DFT results

When AlGaEu2 [R3m, rhombohedral] is calculated with HSE06+D3(BJ), the density of states within about 0.2 eV of the Fermi level is 0.367 states/eV per atom, the spin polarisation near the Fermi level is -20.01 % and the largest spin moment on one atom is 7.170 μB. We ran r2SCAN meta-GGA on Hg2Mg3O5 [R-3m, rhombohedral] and found that its formation energy is -1.83 eV/atom.